CsOsSn4 (I4/mcm, no. 140) by PBE → ρ_calc 6.72 g cm⁻³, atomisation energy per atom 3.64 eV atom⁻¹, density of states at the Fermi level 1.02 per eV per atom